DFT results

LDA run on C18H14O2S2 (space group P-1) (remark: doubtful: it includes the strain energy of another functional's geometry) finished: enthalpy of formation = -0.06 eV per atom
r2SCAN+rVV10 run on monoclinic ZnMgSiO4 (space group Cm) (remark: doubtful: it includes the strain energy of another functional's geometry) finished: enthalpy of formation = -2.49 eV per atom
SevenNet-0 (machine-learned potential) run on La2Ir4GaSi3 (space group P-4m2) finished: enthalpy of formation = -0.99 eV per atom
r²SCAN run on tetragonal Cu3IrSc4 (space group I4/mmm), I4/mmm-type order, 50% pairs of dissimilar atoms finished: enthalpy of formation = -0.52 eV per atom
r²SCAN run on triclinic Hg3Cd3Mg2Se2Te6 (space group P1) finished: enthalpy of formation = -0.56 eV per atom
MS2 run on monoclinic NbScO4 (space group C2/c) (remark: doubtful: it includes the strain energy of another functional's geometry) finished: enthalpy of formation = -3.27 eV per atom
PBEsol run on PbHg2SeTe2 (space group P3m1) finished: enthalpy of formation = -0.13 eV per atom
LDA run on InTlF6 (space group P3) (remark: doubtful: it includes the strain energy of another functional's geometry) finished: enthalpy of formation = -2.32 eV per atom
HSE06 run on orthorhombic Al3Fe5 (space group Cmmm) (remark: doubtful: it includes the strain energy of another functional's geometry) finished: enthalpy of formation = 0.05 eV per atom
r²SCAN run on trigonal LaAg2NaP2 (space group P-3m1) finished: enthalpy of formation = -0.76 eV per atom
r²SCAN run on LuIn4 (space group P21/m) (remark: doubtful: it includes the strain energy of another functional's geometry) finished: enthalpy of formation = -0.28 eV per atom
r²SCAN run on Hf3S2Se2Te2 (space group P3m1) (remark: doubtful: it includes the strain energy of another functional's geometry) finished: enthalpy of formation = -1.44 eV per atom